PBEsol on HSE06 geometries predicts that As on Si's site next to Si on C's site in 4H-SiC [P63mc] (4H polytype, charge 0, spin 1/2, on the hexagonal site of C and the quasi-cubic site of Si, about Cs symmetry, nucleus: As with 3 C at 1.97 to 1.98 Å and 1 Si at 2.21 Å, part of the defect and with the most spin) (remark: this charge is never the stable one; the isotropic part lacks core polarization; in a test radical the isotropic part was over 25% off the all-electron value) has a ⁷⁵As isotropic hyperfine coupling constant a_iso of 1200 MHz and a ⁷⁵As anisotropic HFCC (A∥ − A_iso)/2 of 24.3 MHz.

DD-PBE0 on HSE06 geometries gives the Li_Ga–As_N complex in hexagonal GaN (charge -1, spin 1/2, about C3v symmetry, nucleus: As with 3 Ga at 2.30 Å and 1 Li at 2.39 Å, part of the defect and with the most spin) (remark: the isotropic part lacks core polarization) a ⁷⁵As isotropic hyperfine coupling constant a_iso of 610 MHz and a ⁷⁵As anisotropic HFCC (A∥ − A_iso)/2 of 178 MHz.

PBEsol on HSE06 geometries predicts that Au_Ga in ZB GaAs (charge 0, spin 1, about C3v symmetry, nucleus: As with 3 Ga at 2.43 to 2.46 Å and 1 Au at 2.53 Å, 2.53 Å from the atom with the most spin, mean of 3 alike) (remark: the ground state is unsure; sensitive to the k-mesh; the isotropic part lacks core polarization; in a test radical the isotropic part was over 25% off the all-electron value) has a ⁷⁵As isotropic hyperfine coupling constant a_iso of 44.7 MHz and a ⁷⁵As anisotropic HFCC (A∥ − A_iso)/2 of 29.2 MHz.